DFT results

| crystal | space group | system | functional | result |
|---|---|---|---|---|
| In2O(AsO4) | P-1 | holes | r2SCAN+SOC | Seebeck coefficient at 300 K (doping 1e+18 per cm³) 701 μV/K; Seebeck coefficient at 300 K (doping 1e+19 per cm³) 502 μV/K; Seebeck coefficient at 300 K (doping 1e+20 per cm³) 306 μV/K; Seebeck coefficient at 300 K (doping 1e+21 per cm³) 126 μV/K |
| BaMoO3 | C2221 | - | r2SCAN+U | vibrational free energy (50 K) 55 meV/atom; vibrational free energy (100 K) 52 meV/atom; vibrational free energy (200 K) 38 meV/atom; vibrational free energy (298 K) 16 meV/atom; vibrational free energy (600 K) -89 meV/atom; vibrational free energy (1000 K) -285 meV/atom |